DFT results

an isolated pair of neutral Rh atoms, lowest electronic state found, relative to the separate atoms / scalar-relativistic ωB97M-V (remark: not checked against measurements) / interatomic potential energy U(r) at r = 1.4 Å: 25.77 eV / interatomic potential energy U(r) at r = 1.5 Å: 14.76 eV / interatomic potential energy U(r) at r = 1.6 Å: 7.679 eV / interatomic potential energy U(r) at r = 1.8 Å: 1.015 eV / interatomic potential energy U(r) at r = 2 Å: -0.877 eV / interatomic potential energy U(r) at r = 2.2 Å: -1.590 eV
reaction Ti(N(CH3)2)(NH2)* → Ti(N(CH3)2)* + NH2* on N/Ti-terminated TiN(100) / r²SCAN+rVV10//rev-vdW-DF2 (remark: the same calculation in rev-vdW-DF2 missed its lab check; the saddle has no imaginary mode on a rigid slab) / forward activation barrier from the adsorbed reactant: 2.03 eV
HCl adsorbed on α-cristobalite SiO2(101) with 4.9 OCH3 per nm², coverage 0.61 per nm², intact / rev-vdW-DF2//r²SCAN+rVV10 (remark: not checked against measurements) / adsorption energy E$_{ads}$ (negative = exothermic): -0.34 eV
single Ru atom on S-deficient freestanding monolayer 1H-TaS$_{2}$, one S atom removed from the top surface / rev-vdW-DF2 (remark: not checked against measurements; a trap on the path costs more to leave; from below, a trap on the path costs more to leave) / E$_{b}$(top→bottom) through the sheet, referenced to the landing site: 1.96 eV / penetration barrier from below, relative to the landing site: 1.49 eV
missing O atom near the interface of amorphous HfO$_{2}$ with amorphous In$_{3}$GaZn$_{2}$O$_{8}$, at a depth of 0.1 Å in amorphous HfO$_{2}$ from interface 1 / HSE06 (remark: one site in one model; one charge is only metastable; a lower structure may be missing; this method missed its lab check) / defect level (+2/0) above E$_{V}$ of a-In$_{3}$GaZn$_{2}$O$_{8}$: 3.38 eV
H-covered Si(001)-2×1, with one Ga atom as the first atom's partner in its dimer, reaction H* + H* → H2(g) (recombinative desorption) at neighbouring atoms of two dimers in one row (Si-H and Si-H), Ga without H, 2.36 nm² supercell / rev-vdW-DF2//r²SCAN+rVV10 (remark: not checked against measurements) / ΔE$_{rxn}$ (separated products): 2.19 eV / reaction energy to the adsorbed products, before desorption: 2.10 eV / E$_{des}$ (product): 0.08 eV
SiO$_{2}$/Si(001) system with nitrogen incorporation, Si atom (bonded to 2 O at 1.62 to 1.64 Å and 2 Si at 2.33 Å; 0.7 Å into the Si from the interface) in a stack / r²SCAN ΔSCF on HSE06 geometries (remark: atoms' shifts narrowly missed their lab check; one small model of the interface; the frozen core made Si's shifts 12% too large in test molecules) / Si 2p core-level shift with respect to the mean binding energy in the silicon interior: 1.77 eV
Ag_Al at the Σ3 (112)[1$\bar{1}$0] STGB in CsCl-type RuAl, most open Al substitutional site, solute coverage 1/0.87 nm⁻² / r2SCAN (remark: not checked against measurements; the host has moments that may be an artifact; the solute has traded sites with a host atom; the solute relaxes over 1 Å off that site) / impurity segregation energy with respect to a substitutional lattice site in bulk RuAl (negative if bound): -1.95 eV
bare cubic TaN(100), distorted, F atom (bonded to Ta of the surface; one of 4 alike) of reacted SF6 (split into F2S (on Ta) and 4 × F (on Ta)), coverage 0.65 per nm² / RPBE ΔSCF on r²SCAN+rVV10 geometries (remark: not checked against measurements; the thin slab distorts; the surface is metastable, as it has a lower form; the slab is probably too thin, so it may be 0.4 eV off; other products may be lower) / F 1s BE shift (after adding the work function of the surface without adsorbates, reference: F attached to S in SF$_{6}$ vapor): -7.23 eV
4H-CSi, Ag$_\text{i}$ defect, total spin moment of 1 μB in the +2 charge state and 0 μB in the +1 charge state, with a metastable structure in the +1 charge state / r2SCAN (remark: such values missed their lab check) / free-to-bound emission linewidth at 0 K (electron capture in charge state +2): 0.34 eV
gas-phase reaction Zr(OMe)3(OtBu) → Zr(OH)(OMe)3 + Me2C=CH2 / transition-state theory on CCSD(T)//PBE0-D3(BJ) (remark: not checked against measurements) / log10 of the first-order rate coefficient at the high-pressure limit, in s⁻¹, at 200 °C: -15.7 / log10 of the first-order rate coefficient at the high-pressure limit, in s⁻¹, at 300 °C: -10.6 / log10 of the first-order rate coefficient at the high-pressure limit, in s⁻¹, at 400 °C: -6.9
hydrogenated amorphous silicon carbide (a-SiC:H, 42 at.% H, Si$_{40}$C$_{44}$H$_{60}$ cell), reaction Si-CH3 + H2O → Si-OH + CH4 of one molecule with one Si-CH3 bond, arithmetic mean across 3 typical bonds / PBE0-D3(BJ) on r²SCAN+rVV10 geometries (remark: barely checked against measurements; the glass is a bond-switching model; probably about 0.2 eV too low, to judge by coupled cluster on molecules) / transition state energy E$_{TS}$ (referenced to the free gas and pristine glass): 2.27 eV / E$_{a}$ (from the molecule's lowest state next to the bond): 2.46 eV